Relaxed structures from a DFT study of S on As's site in GaAs (F-43m)

They can include metastable forms and reference structures, such as a clean host or a free molecule. Learned potentials proposed many of the starting structures, and made any amorphous part.

A periodic cell (As127Ga128S, charge +1), relaxed in HSE06:
256
Lattice="-11.3671 11.3671 11.3671 11.3671 -11.3671 11.3671 11.3671 11.3671 -11.3671" pbc="T T T"
As 7.103 7.103 -7.104
As 12.788 7.105 -7.105
As 9.945 9.944 -7.107
Ga 5.684 5.685 -5.682
Ga 11.368 5.687 -5.68
Ga 8.527 8.524 -5.686
As 7.103 4.263 -4.264
As 12.788 4.263 -4.262
As 4.262 7.104 -4.263
As 9.946 7.111 -4.256
As 7.102 9.944 -4.265
As 4.269 12.787 -4.255
Ga 8.525 11.367 -2.858
Ga 5.679 2.844 -2.846
Ga 17.049 2.84 -2.839
Ga 2.843 5.685 -2.84
Ga 8.526 5.681 -2.842
Ga 14.21 5.682 -2.844
Ga 5.683 8.525 -2.842
Ga 11.374 8.529 -2.837
Ga 5.688 14.215 -2.837
As 1.421 1.42 -1.418
As 18.469 1.421 -1.418
As 4.261 4.263 -1.421
As 9.945 4.26 -1.422
As 15.628 4.263 -1.421
As 1.42 7.103 -1.421
As 7.102 7.102 -1.423
As 12.786 7.103 -1.419
As 4.26 9.944 -1.422
As 9.929 9.954 -1.412
As 7.113 12.771 -1.411
As 4.261 15.627 -1.419
As 1.421 18.471 -1.421
Ga 0 -0.002 0.002
Ga 5.682 0.002 -0.001
Ga 11.367 0.002 -0.001
Ga 17.049 -0.001 0.002
Ga 2.842 2.843 0.002
Ga 8.523 2.84 -0.001
Ga 14.209 2.84 -0.001
Ga 0 5.684 0.002
Ga 5.682 5.681 0.002
Ga 11.368 5.676 -0.002
Ga 2.839 8.525 0.002
Ga 8.526 8.508 0.001
Ga 11.385 11.347 -0.018
Ga 5.666 11.367 0.001
Ga 2.834 14.21 -0.002
As 7.103 -1.418 1.421
As 12.788 -1.419 1.421
As -1.422 1.421 1.421
As 4.262 1.421 1.421
As 9.945 1.421 1.421
As 15.629 1.421 1.421
As 1.423 4.266 1.422
As 7.102 4.26 1.421
As 12.788 4.26 1.421
As -1.421 7.104 1.422
As 4.269 7.111 1.421
As 9.946 7.096 1.421
As 1.418 9.945 1.421
As 7.114 9.955 1.405
As -1.421 12.788 1.421
As 4.254 12.787 1.421
As 1.418 15.63 1.421
As -1.422 18.471 1.421
Ga 5.683 -2.84 2.839
Ga 11.368 -2.835 2.843
Ga 2.842 -0.002 2.84
Ga 8.524 0.002 2.843
Ga 14.209 0.002 2.843
Ga 19.89 -0.002 2.84
Ga 0.001 2.842 2.84
Ga 5.682 2.84 2.843
Ga 11.368 2.84 2.843
Ga 17.049 2.842 2.84
Ga 2.845 5.687 2.844
Ga 8.523 5.676 2.844
Ga 14.209 5.681 2.84
Ga -0.003 8.524 2.844
Ga 5.688 8.53 2.85
Ga 11.366 8.508 2.841
Ga -2.84 11.365 2.843
Ga 2.833 11.365 2.844
Ga -0.002 14.21 2.843
Ga 5.667 14.207 2.841
Ga -2.84 17.051 2.843
Ga 2.84 17.05 2.84
Ga 0.001 19.891 2.84
Ga 8.508 11.349 2.86
As 7.103 -4.261 4.264
As 12.786 -4.263 4.261
As 4.262 -1.422 4.263
As 9.946 -1.419 4.263
As 15.628 -1.422 4.263
As 1.421 1.42 4.26
As 7.101 1.42 4.266
As 12.791 1.422 4.266
As 18.47 1.42 4.26
As -1.421 4.263 4.261
As 4.262 4.262 4.263
As 9.946 4.26 4.264
As 15.63 4.263 4.263
As -4.263 7.103 4.264
As 1.42 7.104 4.264
As 7.105 7.103 4.261
As 12.789 7.102 4.264
As -1.422 9.943 4.267
As 4.261 9.947 4.262
As 9.962 9.955 4.254
As -4.261 12.788 4.263
As 1.418 12.788 4.264
As 7.113 12.803 4.254
As -1.421 15.633 4.266
As 4.26 15.631 4.264
Ga 5.683 -5.684 5.683
Ga 2.844 -2.844 5.682
Ga 8.527 -2.84 5.683
Ga 14.21 -2.841 5.685
Ga 0.001 -0.003 5.676
Ga 5.68 -0.002 5.687
Ga 11.368 0.002 5.684
Ga 17.049 0.001 5.681
Ga -2.844 2.843 5.676
Ga 2.842 2.839 5.682
Ga 8.524 2.84 5.684
Ga 14.212 2.843 5.687
Ga -0.003 5.683 5.682
Ga 5.681 5.682 5.686
Ga 11.365 5.681 5.684
Ga -2.844 8.521 5.688
Ga 2.839 8.523 5.686
Ga 8.516 8.529 5.679
Ga -5.682 11.369 5.684
Ga -0.003 11.366 5.685
Ga 5.687 11.359 5.679
Ga -2.841 14.21 5.684
Ga 2.839 14.207 5.684
As 7.102 -7.103 7.107
As 12.786 -7.106 7.106
As 4.263 -4.263 7.104
As 9.946 -4.27 7.097
As 1.419 -1.42 7.103
As 7.104 -1.422 7.105
As 12.788 -1.421 7.104
As -1.421 1.419 7.096
As 4.256 1.42 7.111
As 9.946 1.421 7.104
As -4.262 4.26 7.104
As 1.422 4.263 7.103
As 7.104 4.263 7.104
As 12.788 4.263 7.105
As -7.105 7.104 7.104
As -1.422 7.097 7.112
As 4.261 7.103 7.105
As 9.946 7.111 7.098
As -4.264 9.946 7.105
As 1.42 9.946 7.104
As 7.104 9.947 7.106
As -1.422 12.788 7.105
As 4.269 12.788 7.098
Ga 11.368 -8.524 8.533
Ga 8.527 -5.684 8.527
Ga 5.685 -2.844 8.523
Ga 11.369 -2.846 8.522
Ga 2.837 -0.008 8.53
Ga 8.527 -0.002 8.524
Ga 14.206 0.001 8.525
Ga -0.002 2.839 8.509
Ga 5.685 2.839 8.525
Ga 11.365 2.843 8.525
Ga -2.85 5.678 8.531
Ga 2.841 5.682 8.526
Ga 8.523 5.687 8.522
Ga 14.207 5.685 8.524
Ga -5.686 8.527 8.524
Ga -0.003 8.527 8.526
Ga 5.68 8.523 8.527
Ga 11.365 8.525 8.528
Ga -8.526 11.369 8.527
Ga -2.844 11.369 8.525
Ga 2.844 11.365 8.522
Ga 8.522 11.365 8.533
Ga 0 14.207 8.525
As 9.945 -7.104 9.949
As 7.104 -4.262 9.946
As 4.264 -1.42 9.947
As 9.947 -1.425 9.943
As 7.107 1.42 9.945
As 12.785 1.42 9.945
As 4.265 4.263 9.944
As 9.945 4.266 9.943
As -4.262 7.105 9.948
As 1.421 7.106 9.945
As 7.103 7.105 9.946
As -7.105 9.946 9.946
As -1.422 9.949 9.945
As 4.262 9.946 9.947
As 9.945 9.945 9.949
As -4.267 12.789 9.943
As 1.423 12.787 9.943
As 1.411 1.436 9.956
As -1.405 4.252 9.956
Ga 8.523 -8.524 11.37
Ga 5.68 -5.68 11.366
Ga 2.837 -2.838 11.359
Ga 8.527 -2.843 11.366
Ga 5.691 -0.003 11.365
Ga 11.365 -0.002 11.366
Ga 2.858 2.84 11.368
Ga 8.527 2.843 11.366
Ga -2.86 2.858 11.35
Ga -5.679 5.678 11.359
Ga -0.002 5.699 11.368
Ga 5.685 5.683 11.369
Ga 11.365 5.684 11.366
Ga -8.522 8.521 11.365
Ga -2.844 8.533 11.366
Ga 2.841 8.527 11.369
Ga 8.523 8.524 11.369
As 7.1 -7.101 12.788
As 4.256 -4.256 12.788
As 1.412 -1.413 12.804
As 7.107 -1.422 12.788
S -1.421 1.419 12.789
As 4.271 1.42 12.788
As -4.254 4.253 12.804
As 1.411 4.252 12.771
As 7.107 4.263 12.787
As -7.098 7.097 12.788
As -1.421 7.112 12.788
As 4.255 7.097 12.788
As -9.943 9.943 12.787
As 7.1 9.942 12.789
Ga 8.524 -5.683 14.208
Ga 5.686 -2.843 14.207
Ga 2.858 0 14.208
Ga 5.691 2.843 14.21
Ga 0.017 2.858 14.227
Ga -2.842 5.699 14.208
Ga 2.836 5.678 14.216
Ga 5.679 8.521 14.211
As 4.265 -1.423 15.631
As 1.412 1.404 15.621
As -1.438 4.252 15.62
As 4.263 4.261 15.628
Ga 5.681 -5.682 17.05
Ga 2.837 2.85 17.046
Ga 0.007 5.678 17.046
Ga 2.841 -2.842 17.051
Ga -0.002 0 17.067
Ga -2.842 2.84 17.068
As 1.422 -1.423 18.474
As -1.422 1.42 18.48
As 4.255 1.421 18.464

A periodic cell (As127Ga128S, charge +1), relaxed in DD-r2SCAN (8.6% exact exchange):
256
Lattice="-11.3151 11.3151 11.3151 11.3151 -11.3151 11.3151 11.3151 11.3151 -11.3151" pbc="T T T"
As 7.071 7.071 -7.071
As 12.729 7.072 -7.071
As 9.9 9.899 -7.074
Ga 5.658 5.659 -5.656
Ga 11.316 5.661 -5.654
Ga 8.488 8.486 -5.659
As 7.071 4.243 -4.244
As 12.729 4.243 -4.242
As 4.243 7.072 -4.243
As 9.9 7.079 -4.236
As 7.07 9.899 -4.245
As 4.25 12.729 -4.236
Ga 5.653 2.83 -2.832
Ga 16.972 2.827 -2.826
Ga 2.83 5.659 -2.827
Ga 8.488 5.655 -2.829
Ga 14.145 5.656 -2.83
Ga 5.657 8.486 -2.829
Ga 11.322 8.491 -2.824
Ga 8.487 11.316 -2.845
Ga 5.662 14.151 -2.824
As 1.415 1.414 -1.411
As 18.385 1.414 -1.411
As 4.242 4.243 -1.414
As 9.9 4.24 -1.415
As 15.557 4.243 -1.414
As 1.414 7.071 -1.414
As 7.07 7.069 -1.416
As 12.728 7.071 -1.413
As 4.24 9.899 -1.416
As 9.884 9.91 -1.405
As 7.081 12.713 -1.405
As 4.242 15.556 -1.413
As 1.414 18.386 -1.414
Ga 0.001 -0.002 0.002
Ga 5.656 0.002 -0.001
Ga 11.316 0.002 -0.001
Ga 16.971 -0.001 0.002
Ga 2.829 2.83 0.002
Ga 8.484 2.827 -0.001
Ga 14.144 2.827 -0.001
Ga 11.316 5.65 -0.001
Ga 0.001 5.658 0.002
Ga 5.657 5.655 0.002
Ga 2.826 8.486 0.002
Ga 8.487 8.47 0.001
Ga 5.641 11.316 0.001
Ga 2.82 14.145 -0.001
As 7.07 -1.412 1.415
As 12.73 -1.412 1.414
As -1.415 1.414 1.415
As 4.243 1.414 1.415
As 9.9 1.414 1.415
As 15.558 1.414 1.415
As 1.417 4.246 1.415
As 7.07 4.24 1.414
As 12.73 4.24 1.415
As -1.415 7.072 1.415
As 4.25 7.079 1.414
As 9.9 7.063 1.415
As 1.411 9.899 1.414
As 7.081 9.91 1.399
As -1.415 12.729 1.415
As 4.234 12.729 1.415
As 1.411 15.559 1.415
As -1.415 18.387 1.415
Ga 5.657 -2.827 2.827
Ga 11.316 -2.821 2.831
Ga 16.968 -2.833 2.831
Ga 2.829 -0.001 2.827
Ga 8.484 0.002 2.83
Ga 14.144 0.002 2.83
Ga 19.799 -0.002 2.827
Ga 0.001 2.83 2.827
Ga 5.656 2.827 2.83
Ga 11.316 2.827 2.83
Ga 16.971 2.83 2.827
Ga 8.484 5.65 2.831
Ga 2.832 5.661 2.831
Ga 14.143 5.655 2.827
Ga -0.003 8.485 2.83
Ga 5.662 8.491 2.837
Ga 11.314 8.47 2.828
Ga -2.827 11.314 2.83
Ga 2.82 11.313 2.831
Ga 8.467 11.296 2.847
Ga -0.003 14.145 2.83
Ga 5.641 14.143 2.828
Ga -2.827 16.973 2.83
Ga 2.826 16.972 2.827
Ga 0.001 19.8 2.827
As 7.07 -4.241 4.245
As 12.727 -4.242 4.242
As 4.242 -1.415 4.244
As 9.9 -1.412 4.244
As 15.557 -1.415 4.244
As 1.415 1.414 4.241
As 7.068 1.413 4.247
As 12.732 1.415 4.247
As 18.385 1.414 4.241
As -1.415 4.244 4.241
As 4.243 4.243 4.244
As 9.9 4.24 4.244
As 15.558 4.243 4.244
As -4.244 7.071 4.244
As 1.414 7.072 4.244
As 7.073 7.071 4.242
As 12.73 7.069 4.245
As -1.416 9.897 4.247
As 4.241 9.902 4.242
As 9.916 9.91 4.234
As -4.241 12.729 4.244
As 1.411 12.729 4.244
As 7.081 12.745 4.234
As -1.414 15.561 4.247
As 4.24 15.56 4.245
Ga 0.001 -0.002 5.65
Ga 5.657 -5.658 5.658
Ga 2.83 -2.831 5.656
Ga 8.488 -2.827 5.658
Ga 14.145 -2.828 5.659
Ga 5.653 -0.002 5.661
Ga 11.316 0.002 5.659
Ga 16.972 0.002 5.656
Ga -2.831 2.83 5.65
Ga 2.828 2.827 5.656
Ga 8.485 2.827 5.659
Ga 14.147 2.83 5.661
Ga -0.002 5.657 5.656
Ga 5.655 5.656 5.66
Ga 11.313 5.655 5.658
Ga -2.831 8.482 5.661
Ga 2.827 8.484 5.66
Ga 8.478 8.491 5.653
Ga -5.656 11.317 5.658
Ga -0.003 11.314 5.659
Ga 5.661 11.307 5.653
Ga -2.827 14.145 5.659
Ga 2.826 14.142 5.658
As 7.07 -7.071 7.075
As 12.727 -7.074 7.073
As 9.9 -4.251 7.065
As 4.243 -4.244 7.072
As 1.412 -1.413 7.071
As 7.071 -1.415 7.073
As 12.729 -1.415 7.071
As -1.415 1.414 7.064
As 4.236 1.414 7.079
As 9.9 1.414 7.072
As -4.242 4.241 7.071
As 1.415 4.244 7.07
As 7.071 4.243 7.072
As 12.729 4.243 7.073
As -7.073 7.072 7.072
As -1.415 7.065 7.079
As 4.242 7.071 7.072
As 9.9 7.079 7.065
As -4.244 9.9 7.073
As 1.414 9.9 7.072
As 7.073 9.902 7.073
As -1.415 12.729 7.072
As 4.25 12.729 7.065
Ga 11.316 -8.485 8.494
Ga 8.488 -5.658 8.489
Ga 5.659 -2.831 8.485
Ga 11.316 -2.833 8.483
Ga 2.824 -0.008 8.491
Ga 8.488 -0.001 8.486
Ga 14.141 0.002 8.486
Ga -0.001 2.828 8.47
Ga 5.659 2.827 8.486
Ga 11.313 2.83 8.486
Ga -2.837 5.653 8.491
Ga 2.828 5.657 8.487
Ga 8.484 5.661 8.483
Ga 14.142 5.659 8.485
Ga -5.66 8.488 8.485
Ga -0.002 8.488 8.486
Ga 5.655 8.484 8.488
Ga 11.313 8.486 8.489
Ga -8.487 11.317 8.489
Ga -2.83 11.317 8.486
Ga 2.832 11.313 8.483
Ga 8.484 11.313 8.494
Ga 0.001 14.142 8.486
As 9.9 -7.071 9.904
As 7.071 -4.243 9.901
As 4.244 -1.413 9.902
As 9.901 -1.418 9.898
As 1.405 1.43 9.91
As 7.074 1.414 9.9
As 12.726 1.414 9.9
As -1.399 4.233 9.91
As 4.245 4.244 9.899
As 9.899 4.246 9.898
As -4.242 7.073 9.902
As 1.415 7.074 9.899
As 7.071 7.072 9.901
As -7.072 9.9 9.901
As -1.415 9.903 9.9
As 4.243 9.9 9.901
As 9.9 9.899 9.904
As -4.247 12.73 9.898
As 1.417 12.728 9.898
Ga 8.484 -8.485 11.317
Ga 5.653 -5.654 11.314
Ga 2.824 -2.824 11.308
Ga 8.488 -2.83 11.314
Ga 0.018 -0.019 11.297
Ga 5.665 -0.002 11.314
Ga 11.313 -0.002 11.314
Ga -2.848 2.847 11.297
Ga 2.845 2.828 11.316
Ga 8.488 2.83 11.314
Ga -5.653 5.653 11.308
Ga -0.001 5.674 11.316
Ga 5.659 5.657 11.317
Ga 11.313 5.658 11.314
Ga -8.483 8.482 11.314
Ga -2.831 8.494 11.314
Ga 2.828 8.488 11.317
Ga 8.485 8.485 11.317
As 7.068 -7.069 12.729
As 4.236 -4.236 12.73
As 1.405 -1.405 12.746
As 7.074 -1.416 12.73
S -1.415 1.414 12.73
As 4.251 1.414 12.73
As -4.234 4.233 12.746
As 1.404 4.233 12.714
As 7.074 4.244 12.729
As -7.065 7.065 12.73
As -1.415 7.08 12.73
As 4.235 7.065 12.729
As -9.898 9.897 12.729
As 7.068 9.897 12.73
Ga 8.485 -5.657 14.142
Ga 5.659 -2.829 14.142
Ga 2.845 0.001 14.143
Ga 5.665 2.83 14.146
Ga -2.828 5.674 14.143
Ga 0.018 2.847 14.163
Ga 2.824 5.653 14.152
As 1.404 1.398 15.549
As -1.431 4.233 15.549
As 4.245 -1.416 15.56
As 4.244 4.241 15.557
Ga 5.655 -5.656 16.971
Ga 2.828 -2.829 16.973
Ga -0.001 0.001 16.989
Ga -2.828 2.828 16.989
Ga 2.824 2.836 16.968
Ga 0.007 5.653 16.968
As 1.415 -1.416 18.39
As -1.415 1.414 18.396
As 4.235 1.414 18.38

A periodic cell (As127Ga128S, charge +1), relaxed in r2SCAN:
256
Lattice="-11.3357 11.3357 11.3357 11.3357 -11.3357 11.3357 11.3357 11.3357 -11.3357" pbc="T T T"
As 7.084 7.084 -7.084
As 12.752 7.085 -7.084
As 9.918 9.917 -7.087
Ga 5.669 5.669 -5.666
Ga 11.337 5.671 -5.664
Ga 8.503 8.501 -5.67
As 7.084 4.251 -4.251
As 12.752 4.251 -4.25
As 4.251 7.085 -4.25
As 7.083 9.917 -4.253
As 9.918 7.092 -4.244
As 4.257 12.752 -4.243
Ga 8.502 11.336 -2.85
Ga 5.664 2.836 -2.837
Ga 17.003 2.832 -2.832
Ga 2.835 5.669 -2.832
Ga 8.503 5.666 -2.834
Ga 14.171 5.666 -2.836
Ga 5.667 8.501 -2.834
Ga 11.343 8.506 -2.829
Ga 5.672 14.177 -2.829
As 1.417 1.417 -1.414
As 18.419 1.417 -1.414
As 9.918 4.248 -1.418
As 4.25 4.251 -1.417
As 15.585 4.251 -1.417
As 1.417 7.084 -1.417
As 7.083 7.082 -1.418
As 12.751 7.083 -1.415
As 4.248 9.917 -1.418
As 9.902 9.927 -1.408
As 7.093 12.736 -1.408
As 4.249 15.585 -1.415
As 1.417 18.42 -1.417
Ga 0.001 -0.002 0.002
Ga 5.666 0.002 -0.001
Ga 11.336 0.002 -0.001
Ga 17.002 -0.001 0.002
Ga 2.834 2.835 0.002
Ga 8.5 2.832 -0.001
Ga 14.17 2.832 -0.001
Ga 0.001 5.668 0.002
Ga 5.667 5.666 0.002
Ga 11.337 5.66 -0.001
Ga 2.831 8.501 0.002
Ga 8.502 8.485 0.001
Ga 5.651 11.336 0.001
Ga 2.826 14.171 -0.001
As 7.083 -1.414 1.417
As 12.753 -1.414 1.417
As -1.418 1.417 1.417
As 4.25 1.417 1.417
As 9.918 1.417 1.417
As 15.586 1.417 1.417
As 7.083 4.248 1.417
As 12.753 4.248 1.417
As 1.42 4.254 1.418
As -1.418 7.085 1.417
As 4.257 7.092 1.417
As 9.918 7.076 1.417
As 1.414 9.917 1.417
As 7.093 9.928 1.401
As -1.417 12.752 1.417
As 4.242 12.752 1.417
As 1.414 15.587 1.417
As -1.417 18.42 1.417
Ga 5.667 -2.832 2.832
Ga 11.337 -2.826 2.836
Ga 16.999 -2.838 2.836
Ga 2.834 -0.001 2.832
Ga 8.5 0.002 2.835
Ga 14.17 0.002 2.835
Ga 19.836 -0.002 2.832
Ga 0.001 2.835 2.832
Ga 5.666 2.832 2.835
Ga 11.336 2.832 2.835
Ga 17.002 2.835 2.832
Ga 2.837 5.671 2.836
Ga 8.499 5.66 2.836
Ga 14.169 5.666 2.832
Ga -0.003 8.501 2.835
Ga 5.672 8.506 2.842
Ga 11.334 8.485 2.833
Ga -2.832 11.334 2.835
Ga 2.826 11.334 2.836
Ga -0.002 14.171 2.835
Ga 5.651 14.168 2.833
Ga -2.832 17.004 2.835
Ga 2.831 17.003 2.832
Ga 0.001 19.836 2.832
Ga 8.483 11.317 2.852
As 12.751 -4.25 4.25
As 1.417 1.417 4.248
As 18.419 1.417 4.248
As -1.417 4.252 4.248
As 7.085 7.083 4.25
As 4.249 9.92 4.25
As 9.934 9.928 4.242
As 7.093 12.769 4.242
As 7.083 -4.249 4.253
As 4.25 -1.417 4.251
As 9.918 -1.414 4.252
As 15.585 -1.417 4.251
As 7.081 1.416 4.255
As 12.755 1.418 4.255
As 9.918 4.248 4.252
As 4.251 4.251 4.251
As 15.587 4.251 4.251
As -4.252 7.084 4.251
As 1.417 7.085 4.251
As 12.754 7.082 4.253
As -1.418 9.915 4.255
As -4.249 12.752 4.252
As 1.414 12.753 4.252
As -1.417 15.59 4.254
As 4.248 15.588 4.253
Ga 5.667 -5.668 5.668
Ga 2.835 -2.836 5.666
Ga 8.503 -2.832 5.668
Ga 14.171 -2.833 5.67
Ga 0.001 -0.002 5.66
Ga 5.664 -0.002 5.672
Ga 11.336 0.002 5.669
Ga 17.003 0.002 5.666
Ga -2.836 2.835 5.66
Ga 2.833 2.832 5.666
Ga 8.5 2.832 5.669
Ga 14.173 2.835 5.672
Ga -0.002 5.668 5.666
Ga 5.665 5.666 5.67
Ga 11.333 5.666 5.668
Ga -2.836 8.498 5.672
Ga 2.832 8.5 5.67
Ga 8.493 8.506 5.663
Ga -5.666 11.337 5.668
Ga -0.003 11.334 5.669
Ga 5.672 11.328 5.663
Ga -2.832 14.171 5.669
Ga 2.831 14.167 5.668
As 7.083 -7.083 7.088
As 12.751 -7.086 7.086
As 4.251 -4.251 7.085
As 9.918 -4.258 7.078
As 1.415 -1.416 7.084
As 7.084 -1.417 7.086
As 12.752 -1.417 7.084
As -1.418 1.417 7.077
As 4.243 1.417 7.092
As 9.918 1.417 7.085
As -4.25 4.249 7.084
As 1.418 4.252 7.083
As 7.084 4.251 7.084
As 12.752 4.251 7.086
As -7.086 7.085 7.085
As -1.417 7.077 7.092
As 4.25 7.084 7.085
As 9.918 7.092 7.078
As -4.252 9.918 7.086
As 1.416 9.918 7.084
As 7.085 9.92 7.086
As -1.418 12.752 7.085
As 4.257 12.753 7.078
Ga 11.337 -8.5 8.51
Ga 8.503 -5.668 8.504
Ga 5.669 -2.836 8.5
Ga 11.337 -2.838 8.498
Ga 2.829 -0.008 8.507
Ga 8.503 -0.001 8.501
Ga 14.167 0.002 8.502
Ga -0.001 2.833 8.486
Ga 5.669 2.832 8.502
Ga 11.333 2.835 8.501
Ga -2.842 5.663 8.507
Ga 2.833 5.668 8.502
Ga 8.499 5.671 8.498
Ga 14.167 5.669 8.5
Ga -5.67 8.503 8.5
Ga -0.002 8.504 8.502
Ga 5.665 8.5 8.504
Ga 11.333 8.501 8.504
Ga -8.502 11.337 8.504
Ga -2.836 11.337 8.501
Ga 2.837 11.334 8.498
Ga 8.499 11.334 8.51
Ga 0.001 14.167 8.501
As 9.918 -7.084 9.922
As 7.084 -4.251 9.919
As 4.252 -1.416 9.92
As 9.919 -1.421 9.916
As 1.407 1.433 9.928
As 7.087 1.417 9.918
As 12.749 1.417 9.918
As -1.401 4.241 9.928
As 4.253 4.252 9.917
As 9.917 4.254 9.916
As -4.25 7.086 9.92
As 1.418 7.087 9.917
As 7.084 7.085 9.919
As -7.085 9.918 9.919
As -1.417 9.921 9.918
As 4.251 9.918 9.919
As 9.918 9.917 9.922
As -4.255 12.753 9.916
As 1.42 12.752 9.916
Ga 8.5 -8.501 11.338
Ga 5.664 -5.664 11.334
Ga 2.829 -2.83 11.328
Ga 8.503 -2.835 11.335
Ga 0.018 -0.019 11.317
Ga 5.675 -0.002 11.334
Ga 11.333 -0.002 11.335
Ga 2.85 2.833 11.337
Ga 8.503 2.835 11.335
Ga -2.853 2.852 11.318
Ga -5.664 5.663 11.328
Ga -0.001 5.684 11.337
Ga 5.669 5.668 11.338
Ga 11.333 5.668 11.335
Ga -8.499 8.498 11.334
Ga -2.836 8.509 11.334
Ga 2.833 8.504 11.338
Ga 8.5 8.501 11.338
As 1.407 4.241 12.737
As 7.081 -7.082 12.752
As 4.243 -4.244 12.753
As 1.407 -1.408 12.769
As 7.087 -1.418 12.753
S -1.418 1.417 12.753
As 4.259 1.417 12.753
As -4.242 4.241 12.769
As 7.087 4.252 12.753
As -7.078 7.077 12.753
As -1.418 7.093 12.753
As 4.243 7.077 12.753
As -9.916 9.915 12.752
As 7.081 9.915 12.754
Ga 8.5 -5.667 14.168
Ga 5.669 -2.834 14.168
Ga 2.85 0.001 14.169
Ga 5.675 2.835 14.172
Ga 0.018 2.852 14.188
Ga -2.834 5.684 14.169
Ga 2.829 5.663 14.178
As 4.253 -1.419 15.588
As 1.407 1.4 15.578
As -1.434 4.241 15.578
As 4.252 4.249 15.585
Ga 5.665 -5.666 17.002
Ga 2.833 -2.834 17.004
Ga -0.001 0.001 17.02
Ga -2.834 2.833 17.02
Ga 2.829 2.842 16.999
Ga 0.007 5.663 16.999
As 1.418 -1.419 18.423
As -1.418 1.417 18.429
As 4.243 1.417 18.414
